First-principles data

rhombohedral HgIn (No. 166), structure optimized with r2SCAN | HSE06 + Boltzmann transport with a constant mean free path (remark: the same calculation in r2SCAN missed its lab check) | low-field ordinary Hall constant at 295 K for a field applied along the a direction (positive if hole-like): -0.350 ×10⁻¹⁰ m³/C | low-field ordinary Hall coeff. (295 K, B ∥ c, n-type negative): -0.316 ×10⁻¹⁰ m³/C | low-field ordinary Hall constant at 295 K, averaged over field directions (positive if hole-like): -0.339 ×10⁻¹⁰ m³/C
hexagonal TaReSi (No. 189), structure optimized with r2SCAN | HSE06 + Boltzmann transport with a constant relaxation time (remark: the same calculation in r2SCAN missed its lab check on Hall coefficients for a constant mean free path; the mean Hall coefficient's sign depends on the scattering that is assumed; may not be converged) | low-field ordinary Hall constant at 295 K for a field applied along the a direction (positive if hole-like): -2.74 ×10⁻¹⁰ m³/C | low-field ordinary Hall coeff. (295 K, B ∥ c, n-type negative): -1.94 ×10⁻¹⁰ m³/C | low-field ordinary Hall constant at 295 K, averaged over field directions (positive if hole-like): -2.47 ×10⁻¹⁰ m³/C
Nb5Cu4Si4 (I4/m), r2SCAN structure | r2SCAN + spin-orbit coupling + Boltzmann transport with a constant mean free path (remark: the same calculation in r2SCAN missed its lab check) | low-field ordinary Hall constant at 295 K for a field applied along the a direction (positive if hole-like): 1.47 ×10⁻¹⁰ m³/C | low-field ordinary Hall coeff. (295 K, B ∥ c, n-type negative): -7.37 ×10⁻¹⁰ m³/C | low-field ordinary Hall constant at 295 K, averaged over field directions (positive if hole-like): -1.48 ×10⁻¹⁰ m³/C
delafossite platinum cobalt oxide, structure optimized with r2SCAN | LAK + Boltzmann transport with a constant mean free path (remark: the same calculation in r2SCAN missed its lab check; the mean Hall coefficient's sign depends on the scattering that is assumed; may not be converged; so anisotropic that a polycrystal's value can lie far from the mean; numerically unsure, as it hardly conducts in one direction) | low-field ordinary Hall constant at 295 K for a field applied along the a direction (positive if hole-like): -1.83 ×10⁻¹⁰ m³/C | low-field ordinary Hall coeff. (295 K, B ∥ c, n-type negative): -2.13 ×10⁻¹⁰ m³/C | low-field ordinary Hall constant at 295 K, averaged over field directions (positive if hole-like): -1.93 ×10⁻¹⁰ m³/C